DFT results

Calculations on a neutral Ga vacancy (site 1 of 8) in Ga2TeSe [P3m1] (48-atom cell) with PBE+D3(BJ) (remark: doubtful: the moment doesn't fit the electron count, so bands are partly filled on this k-mesh) yield a total spin moment m_s of the cell of 0.555 μ_B and a max. atomic spin moment m_s of 0.035 μ_B.

Calculations on YAlO₃ [No. 167] with GW (G0W0 from PBEsol) yield a computed band gap of 7.24 eV.